formula	system	theory	remark	result
Si(100)-(2×1):H with one H per dimer atom	etch step (*O)(*Si)(*SiH)SiH + H(g) → (*O)(*SiH)SiH2 + *Si• (H• breaking the Si-Si back bond; O inserted in one of its back bonds), simulation box with 1.18 nm² in-plane area	HSE06-D3(BJ)//r2SCAN+rVV10	not checked against measurements	E(product) − E(separated reactants) -1.44 eV
clean copper (111) versus OH-terminated amorphous HfO2 (6.7 OH/nm²)	initial uptake of HfI4 after the inhibitor pyridine (100 Pa; a full layer wherever it stays), precursor partial pressure 10 Pa	transition-state theory on rev-vdW-DF2//r2SCAN+rVV10 (no better than guessing on published processes)	this method missed its lab check on sticking probabilities; first steps on ideal surfaces, not a film's selectivity; one patch of a glass that a learned potential made; this approach missed its lab check on selectivity; uptake on Cu(111) is rough; uptake on HfO2 may be too high	log10 of the uptake rate ratio of Cu(111) to HfO2 at 150 °C 0.0; log10 of the uptake rate ratio of Cu(111) to HfO2 at 250 °C 0.0; log10 of the uptake rate ratio of Cu(111) to HfO2 at 350 °C -0.9
amorphous Si3N4 with 4.3 NH2 and 4.3 NH per nm²	reaction N-H* + MoCl5 → N-MoCl4* + HCl at a full inhibitor layer of pinacolborane (bound by HBpin + H* → BC6H12O2* + H2; 1.7 per nm²), 1.16 nm² cell, gas at 10 Pa	transition-state theory on r2SCAN+rVV10	not checked against measurements; its edge-sharing tetrahedra may be unusually reactive; one patch of a glass that a learned potential made; the slab has a lower form; with estimated vibrations	activation energy of the reaction from the adsorbed state, from the local Arrhenius slope at 400 °C 0.92 eV; log10 of the prefactor of the reaction from the adsorbed state in s⁻¹ at 400 °C 11.6; base-10 logarithm of the unimolecular rate constant from the adsorbed state in s⁻¹ at 400 °C 4.7; log10 of the probability of reaction per gas-surface collision at 400 °C -6.0
amorphous In2O3 (a-In2O3)	O atom (neighbours In at 2.04 Å (which has 6 O), In at 2.05 Å (5 O), In at 2.09 Å (5 O); 2.89 Å from the defect) at an O vacancy holding one H (charge +1; as H on metal; the missing O was bonded to 4 In; nearest metals In at 1.8 Å, In at 2.6 Å, In at 2.6 Å, In at 3.6 Å and In at 3.6 Å)	r2SCAN ΔSCF	not checked against measurements; a learned potential made the glass; includes a lasting rearrangement of the glass; without the cell's charged background, about 0.2 eV higher per unit of positive charge	O 1s core-level binding energy shift relative to the O average in the defect-free film -0.39 eV
isolated slab with 8 metal-atom layers built from bulk ferroelectric Pca21 HfO2 in the (101) orientation	1 adsorbed H2O per face in a 36 Å² cell, negative face given 1 H⁺ taken from the positive face, polar direction c	r2SCAN+rVV10	not checked against measurements	average Bader charge per cation in cation layer 7 from the P+ surface 2.67 e; average Bader charge per cation in cation layer 8 from the P+ surface 2.63 e
a single Pd adatom on Co(0001)	unreacted with the surface	RPBE	the same calculation in r2SCAN+rVV10 missed its lab check	energy released on adsorbing a free atom from vacuum (positive if exothermic) 2.84 eV
surface reaction CH2CHCHCH_ads → CHCHCHCH_ads + H_ads on single-crystal Ru(0001)	-	harmonic transition-state theory on optB88-vdW//rev-vdW-DF2	the same calculation in rev-vdW-DF2 missed its lab check on barriers	log10(kf/s⁻¹) at 200 °C 8.9; log10(kf/s⁻¹) at 300 °C 9.5; log10(kf/s⁻¹) at 400 °C 10.0; log10(k_rev/s⁻¹) at 300 °C, per site at unit coverages 6.1
the aqueous equilibrium [TiF2(OH)2(H2O)2] + HF ⇌ [TiF3(OH)(H2O)2] + H2O	-	r2SCAN-D4/SMD//B3LYP-D4 with 12 explicit outer waters	not checked against measurements, and ωB97M-V/SMD's mean absolute error on binding constants is 1.8 log units	log Keq at 25 °C 3.0
the reaction CH3C(C)CH3* → CH3C(C)CH2* + H* on Ni(111)	-	rev-vdW-DF2	-	C–H distance in the transition state, breaking bond 1.54 Å; imaginary frequency of the transition state (magnitude, rigid slab) 995 cm^-1; transition-state net Bader charge of the adsorbate -0.48 e; zero-point vibrational energy correction to the forward reaction barrier -0.17 eV
H(ads) on Rh(211)	-	rev-vdW-DF2	-	net Bader charge of the adsorbate -0.18 e; ΔΦ_ads at an area of 1.07 nm² per adsorbate 0.10 eV; maximum harmonic vibrational wavenumber of the adsorbate 1288 cm^-1
amorphous multicomponent oxide with In, Ga and Zn cations in a mole ratio of 3:1:2	nearest metal to an H on metal at an O vacancy holding one H (charge +1)	HSE06 ΔSCF on r2SCAN geometries	not checked against measurements; a learned potential made the glass; without the cell's charged background, about 0.2 eV higher per unit of positive charge; some sites aren't minima in HSE06; some sites include a lasting rearrangement of the glass	site-averaged In 3d CLS (9 In sites, site BE minus mean In BE in the defect-free film) 0.15 eV; minimum In 3d core-level shift (CLS) across 9 In sites, referenced to the mean In binding energy in the defect-free film -0.20 eV; highest indium 3d binding-energy shift among the 9 sites occupied by indium, with that element's mean in the defect-free film taken as zero 0.48 eV; In 3d core-level binding energy shift relative to the In average in the defect-free film, averaged over the 6 sites bonded to 4 O and 1 H 0.16 eV; In 3d core-level binding energy shift relative to the In average in the defect-free film, averaged over the 3 sites bonded to 5 O and 1 H 0.14 eV
intermediate in the gas-phase ligand-exchange reaction MoOCl4 + Al(CH3)3 → MoO(CH3)Cl3 + Al(CH3)2Cl	singlet, with both the reactant and the product bonds	ωB97X-D3(BJ)	-	S_rel (298 K, 1 bar, separated reactants as zero) -178.6 J/(mol K); sum of Hirshfeld charges on the atoms of the first reactant 0.16 e